Computed values

- Ca-Ag-In compound Ca6AgIn [I4/mmm, No. 139]: DFT (r2SCAN) 450 nm reflectance 43 %, 550 nm reflectance 68 %, 633 nm reflectance 77 %, 650 nm reflectance 78 %
- Ca-Ni-Sn compound CaNi4Sn12 [Im-3, No. 204]: DFT (r2SCAN) 450 nm reflectance 66 %, 550 nm reflectance 66 %, 633 nm reflectance 67 %, 650 nm reflectance 66 %
- Sc-Pd-Ga-Al compound Sc2Pd4GaAl [P-3m1, No. 164]: DFT (r2SCAN) 450 nm reflectance 46 %, 550 nm reflectance 35 %, 633 nm reflectance 48 %, 650 nm reflectance 51 %
- Ba-Sr-Au compound BaSr2Au4 [I-42d, No. 122]: DFT (r2SCAN) 450 nm reflectance 32 %, 550 nm reflectance 25 %, 633 nm reflectance 25 %, 650 nm reflectance 29 %